{"formula": "HgSe4Sn2Zn", "sg": "P2/m, monoclinic", "xc": "HSE06", "theoretical band gap [eV]": 0.00}
{"formula": "Ba2GdO6Sb", "sg": "Fm-3m, cubic", "xc": "PBEsol+U+SOC", "largest spin moment on one atom [μB]": 6.799, "largest orbital moment on one atom, in size [μB]": 0.008}
{"formula": "Ta2W3", "sg": "R-3m, rhombohedral", "xc": "PBEsol", "volume [Å³/atom]": 16.3}
{"formula": "spinel tricobalt tetraselenide", "sg": "Fd-3m, cubic", "xc": "PBEsol", "formation energy [eV/atom]": -0.34, "experiment": "Co0.75Se (alloy, γ): formation enthalpy -54.5 kJ/mol (298.15 K, recalculated from 700 K with estimated heat capacity, electrochemical cell EMF)"}